We ran r²SCAN on LaPtSb (F-43m) (on the lattice of LaNiSb) and found that its mean distance to the nearest neighbour is 2.858 Å and its mean distance from the Pt site to its 8 nearest neighbours is 2.858 Å.
When Cu2CdTiS4 (I-42m) (-1.5% strain along [100], no Poisson relaxation) is calculated with r²SCAN, the mean distance to the nearest neighbour is 2.315 Å, the shortest distance from Ti to its first shell of neighbours is 2.284 Å and the longest distance from Ti to its first shell of neighbours is 2.284 Å.
We ran HSE06 on SrTeF6 (Fm-3m) (cell parameters taken from CaTeF6) and found that its mean distance to the nearest neighbour is 2.064 Å and its mean distance from the Sr site to its 6 nearest neighbours is 2.304 Å.
We ran r²SCAN on SrAg2SiSe4 (I-42m) (on the lattice of BaAg2SiSe4) and found that its mean distance to the nearest neighbour is 2.530 Å and its mean distance from the Sr site to its 8 nearest neighbours is 3.416 Å.
When TiNH (F-43m) (+4.5% shear, axes [001] and [110]) is calculated with HSE06, the mean distance to the nearest neighbour is 1.933 Å, the shortest distance from Ti to its first shell of neighbours is 1.924 Å and the longest distance from Ti to its first shell of neighbours is 2.171 Å.
When NbAu3 (P4/nmm) (cell parameters taken from VAu3) is calculated with r²SCAN, the mean distance to the nearest neighbour is 2.762 Å and the mean distance from the Nb site to its 9 nearest neighbours is 2.879 Å.
When Ti8Fe2ZnCd (I4/mmm) (+1.5% uniaxial strain along [001], other dimensions held) is calculated with r²SCAN, the mean distance to the nearest neighbour is 2.711 Å, the shortest distance from Fe to its first shell of neighbours is 2.559 Å and the longest distance from Fe to its first shell of neighbours is 2.561 Å.
We ran r²SCAN on MgCdO2 (R3m) (+3.6% biaxial strain in the (0001) plane, other dimensions held) and found that its mean distance to the nearest neighbour is 2.063 Å, its shortest distance from O to its first shell of neighbours is 1.973 Å and its longest distance from O to its first shell of neighbours is 2.246 Å.
When Cu3AuZn4 (P4/mmm) (cell parameters taken from Pt3AuZn4) is calculated with r²SCAN, the mean distance to the nearest neighbour is 2.658 Å and the mean distance from the Cu site to its 12 nearest neighbours is 2.708 Å.
We ran r²SCAN+D3(BJ) on TaPt2S3Se3 (P3m1) (-2.4% uniaxial strain along [1-100], other dimensions held) and found that its mean distance to the nearest neighbour is 2.445 Å, its shortest distance from Pt to its first shell of neighbours is 2.381 Å and its longest distance from Pt to its first shell of neighbours is 2.470 Å.
When MoPt2 (Immm) (-3% strain along [010], no Poisson relaxation) is calculated with r²SCAN, the mean distance to the nearest neighbour is 2.714 Å, the shortest distance from Mo to its first shell of neighbours is 2.724 Å and the longest distance from Mo to its first shell of neighbours is 2.798 Å.
When zinc metasilicate ilmenite (-2.25% strain along [1-100], no Poisson relaxation) is calculated with HSE06, the mean distance to the nearest neighbour is 1.795 Å, the shortest distance from Si to its first shell of neighbours is 1.749 Å and the longest distance from Si to its first shell of neighbours is 1.806 Å.
When SrO3 (Aea2) (+1.5% shear, axes [100] and [010]) is calculated with r²SCAN, the mean distance to the nearest neighbour is 1.716 Å, the shortest distance from O to its first shell of neighbours is 1.450 Å and the longest distance from O to its first shell of neighbours is 1.450 Å.
When Hf2TiMnAl3 (P6mm) (+2% uniaxial strain along [11-20], other dimensions held) is calculated with r²SCAN (remark: doubtful), the mean distance to the nearest neighbour is 2.675 Å, the shortest distance from Hf to its first shell of neighbours is 2.963 Å and the longest distance from Hf to its first shell of neighbours is 3.326 Å.
We ran r²SCAN on YNi3ZnAl (P2/m) (on the lattice of CaNi3ZnAl) and found that its mean distance to the nearest neighbour is 2.525 Å and its mean distance from the Y site to its 18 nearest neighbours is 3.126 Å.
We ran HSE06 on Cd4MgSe5 (R-3m) (cell parameters taken from Ca4MgSe5) and found that its mean distance to the nearest neighbour is 2.916 Å and its mean distance from the Cd site to its 6 nearest neighbours is 2.936 Å.
We ran r²SCAN on Zr4InN2S (P-6m2) (cell parameters taken from Zr4InC2S) and found that its mean distance to the nearest neighbour is 2.460 Å and its mean distance from the N site to its 6 nearest neighbours is 2.306 Å.
When CaAlLaGa (F-43m) (cell parameters taken from CaMgLaGa) is calculated with r²SCAN, the mean distance to the nearest neighbour is 3.306 Å and the mean distance from the Al site to its 8 nearest neighbours is 3.306 Å.
We ran HSE06 on Li2ZnSiSe4 (I-4) (on the lattice of Li2CdSiSe4) and found that its mean distance to the nearest neighbour is 2.409 Å and its mean distance from the Zn site to its 4 nearest neighbours is 2.510 Å.
We ran PBEsol on YCuGe (P6_3mc) (cell parameters taken from YAuGe) and found that its mean distance to the nearest neighbour is 2.718 Å and its mean distance from the Cu site to its 3 nearest neighbours is 2.593 Å.
When MgCd3S4 (C2/m) (cell parameters taken from MgCd3Se4) is calculated with r²SCAN, the mean distance to the nearest neighbour is 2.645 Å and the mean distance from the S site to its 6 nearest neighbours is 2.828 Å.
When Ti3GeO8 (Pmmm) (cell parameters taken from Sn3GeO8) is calculated with r²SCAN, the mean distance to the nearest neighbour is 2.010 Å and the mean distance from the Ti site to its 6 nearest neighbours is 2.029 Å.
When beta-Sn (I41/amd) (+1% uniaxial strain along [001], other dimensions held) is calculated with r²SCAN, the mean distance to the nearest neighbour is 3.043 Å, the shortest distance from Sn to its first shell of neighbours is 3.043 Å and the longest distance from Sn to its first shell of neighbours is 3.237 Å.
When Hf2ZrVN4 (P-6m2) (cell parameters taken from Hf2ZrTiN4) is calculated with r²SCAN, the mean distance to the nearest neighbour is 2.224 Å and the mean distance from the V site to its 6 nearest neighbours is 2.175 Å.
When Hf2ZrMoC4 (Pmmm) (cell parameters taken from Ti2ZrMoC4) is calculated with r²SCAN, the mean distance to the nearest neighbour is 2.193 Å and the mean distance from the Hf site to its 6 nearest neighbours is 2.216 Å.
We ran r²SCAN on HfSiC2 (P6_3mc) (cell parameters taken from TiSiC2) and found that its mean distance to the nearest neighbour is 1.880 Å and its mean distance from the Hf site to its 4 nearest neighbours is 2.049 Å.
When WNiB (Cmcm) (on the lattice of TaNiB) is calculated with r²SCAN, the mean distance to the nearest neighbour is 2.125 Å and the mean distance from the W site to its 11 nearest neighbours is 2.503 Å.
When LaTlO3 (P63/mmc) (on the lattice of LaInO3) is calculated with r²SCAN, the mean distance to the nearest neighbour is 2.204 Å and the mean distance from the Tl site to its 5 nearest neighbours is 2.181 Å.
When aluminum nitride (+3.38% shear, axes [0001] and [11-20]) is calculated with r²SCAN, the mean distance to the nearest neighbour is 1.882 Å, the shortest distance from N to its first shell of neighbours is 1.882 Å and the longest distance from N to its first shell of neighbours is 1.900 Å.
When LaPtCu2 (R3m) (on the lattice of LaNiCu2) is calculated with r²SCAN, the mean distance to the nearest neighbour is 2.571 Å and the mean distance from the Pt site to its 10 nearest neighbours is 2.749 Å.
We ran r²SCAN on Ta2InC (R3m) (cell parameters taken from Hf2InC) and found that its mean distance to the nearest neighbour is 2.471 Å and its mean distance from the Ta site to its 3 nearest neighbours is 2.240 Å.
When Pd3HgO6 (Cmmm) (on the lattice of Pd3ZnO6) is calculated with r²SCAN, the mean distance to the nearest neighbour is 1.978 Å and the mean distance from the Hg site to its 8 nearest neighbours is 2.375 Å.